{"formula": "rocksalt magnesium monoxide", "case": "(B_Mg–Hᵢ) defect complex, charge 0, C3v symmetry, local vibrational mode: the highest of 4, mainly a stretch of B-H", "xc": "r2SCAN meta-GGA", "fraction of the mode's kinetic energy localized on the defect's H atom": 0.92, "fraction of the mode's kinetic energy localized on the defect's B atom": 0.07, "angle between ⟨111⟩ and the displacement of the defect H atom [degrees]": 0}
{"formula": "bare TiN(100) slab", "case": "reaction [C2F3O2]* + MoCl5 → Cl* + [C2F3O2]MoCl4* at a full inhibitor layer of CF3COOH (bound by CF3COOH → C2O2F3* + ½ H2; 5.6 per nm²), 1.78 nm² cell", "xc": "optB88-vdW//r²SCAN+rVV10", "remark": "not checked against measurements; from a constrained structure, not a true saddle", "E_TS relative to the separated reactants [eV]": 3.56, "surface reaction barrier starting from the adsorbed state [eV]": 4.03}
{"formula": "molybdenum interstitial in amorphous Si₂N₂O", "case": "charge 0, mean over cells' lowest sites", "xc": "DD-PBE0 on r²SCAN geometries", "remark": "not checked against measurements; a learned potential made the glass; the guest binds to a flaw of the glass in some cells; the glass settled further in some cells", "E_sol vs. isolated Mo atom [eV]": -2.63}
{"formula": "α-quartz silicon(IV) oxide", "case": "N_O, in its lowest form at each charge", "xc": "r2SCAN meta-GGA", "remark": "not checked against measurements", "(0/-) acceptor level above the valence band [eV]": 2.90, "dε(0/-1)/dP, referenced to the VBM [meV/GPa]": 9, "shift per unit pressure of the (0/-1) trap depth measured from the conduction band edge, E_C − E_T [meV/GPa]": 84}
{"formula": "the reaction IrO(acac)* → Ir(acac)* + O* on Ir(111)", "case": "acac: acetylacetonate", "xc": "optB88-vdW//rev-vdW-DF2", "remark": "this method puts whole depositions too far uphill", "energy change of the surface reaction, each species adsorbed on its own [eV]": 0.02}
{"formula": "bare Cu(111) surface", "case": "ordered monolayer of the thiol C18H38S (R-SH → RS* + ½ H2, R = octadecyl), 3.64 molecules per nm², 1 per cell", "xc": "BEEF-vdW on rev-vdW-DF2 geometries", "remark": "not checked against measurements", "work function of the bare surface [eV]": 4.99}
{"formula": "the reaction CCN* → CN* + C* on Al/Co-terminated CoAl(110)", "xc": "rev-vdW-DF2", "remark": "this method missed its lab check", "activation energy from the adsorbed reactant [eV]": 1.15}
{"formula": "gas-phase dissociation Sn(OH)(dmamp)⁺ → Sn(dmamp)⁺ + OH", "case": "dmamp: 1-dimethylamino-2-methyl-2-propoxo", "xc": "ωB97M-V//ωB97X-D3(BJ)", "remark": "not checked against measurements", "dissociation energy at 0 K [eV]": 1.73}
{"formula": "gas-phase reaction Al(N(CH3)2)2(CH3O) → AlH(N(CH3)2)2 + HCHO", "xc": "PBE0-D3(BJ)", "TS imaginary mode frequency (absolute value) [cm⁻¹]": 364, "TS C···H distance (bond cleavage) [angstrom]": 2.197, "TS Al···O distance (bond cleavage) [angstrom]": 2.005, "length of the forming Al-H bond in the transition state [angstrom]": 1.651}
{"formula": "amorphous Al2O3", "case": "reaction Al-O + H2S → Al-SH + H-O of one molecule with one Al-O bond, at one 1.88 Å bond picked for a low transition state and for a low product, with the attacked Al bonded to 5 O, and the leaving O to 3 Al at angles of 94° and 131° to the bond", "xc": "transition-state theory on r²SCAN+rVV10", "remark": "not checked against measurements; a learned potential made the glass; other bonds change too; the search is unsure in glasses with a metal; the attacked bond doesn't fully break; a higher saddle may lie on the way; no tunnelling or back reaction", "decadic logarithm of the rate coefficient in s⁻¹ for a molecule in the site neighbouring the bond at 400 °C": 11.2, "log10 per-bond rate (s⁻¹, equilibrated with 1 bar of gas, 400 °C)": -1.8, "decadic logarithm of the rate coefficient in s⁻¹ for a molecule in the site neighbouring the bond at 900 °C": 12.0, "log10 per-bond rate (s⁻¹, equilibrated with 1 bar of gas, 900 °C)": 1.0}
{"formula": "the hcp Ru(0001) / about 10 Å of melt-quenched Ta / hcp Ru(0001) junction", "case": "the lowest in energy of 3 small samples, listed from the bottom up, close-packed rows parallel", "xc": "PBEsol + Landauer transport", "remark": "the same calculation in r2SCAN missed its lab check on sharp joins of pure metals; a learned potential made the glass", "Sharvin-corrected specific resistance [fΩ m²]": 2.06, "1 − T̄ (T̄ = mean electron transmission probability) [%]": 77.6, "Landauer conductance divided by cross-sectional area [×10¹⁵ S/m²]": 0.3774}
{"formula": "HfO₂ in the polar orthorhombic Pca2_1 structure with Zr replacing 50% of the cations, the dopants filling adjacent (001) cation planes of the polar phase in turn", "case": "stress-free, Hf16Zr16O64 cell, uniform polarization reversal with oxygen crossing the cation planes, through Pbcm", "xc": "r²SCAN+rVV10", "transition-state volume per cation [Å^3]": 32.63, "computed band gap E_g (at the transition state) [eV]": 4.67}
{"formula": "gaseous InH(NH2)⁻", "case": "singlet, anion of: amidohydridoindium", "xc": "ωB97X-D3(BJ)", "remark": "a structure keeps a stray imaginary mode", "distance from central In to ligand H [angstrom]": 1.896, "distance between In and N [angstrom]": 2.135, "H–In–N angle [degrees]": 92}
{"formula": "the gas-phase dissociation NbO2F⁺ → NbO2⁺ + F", "xc": "ωB97M-V//ωB97X-D3(BJ)", "remark": "not checked against measurements", "dissociation energy at 0 K [eV]": 3.16}
{"formula": "transition state of the gas-phase reaction Al(CH3CH(CH3)O)(CH3)2 + SiH3NHSiH3 → Al(CH3CH(CH3)O)(N(SiH3)2)(CH3) + CH4", "case": "singlet path; second reactant: a molecular model of an imide bridge; surface modeled: silicon nitride", "xc": "ωB97X-D3(BJ)", "interatomic distance R(H-C) of the incipient bond [angstrom]": 1.47, "H–C Mayer bond order (forming bond)": 0.42}
{"formula": "ligand-elimination step Rh(CH₂CHCH₂)* + H* → Rh* + CH₃CHCH₂* on Rh(111)", "xc": "optB88-vdW//rev-vdW-DF2", "remark": "the same calculation in rev-vdW-DF2 missed its lab check; the saddle is only one stage's, and another may be higher; DFT didn't follow the whole path", "activation barrier with respect to the separately adsorbed reactants [eV]": 0.68}